Simulation summary

When tetragonal TlLi$_2$I$_2$Cl [I-42m, no. 121] is calculated with HISS (remark: doubtful: the cell and its end members may not have kept one structure), the energy of mixing from Li2TlI3 and Li2TlCl3 in the P-4m2 structure is 28.06 meV/atom.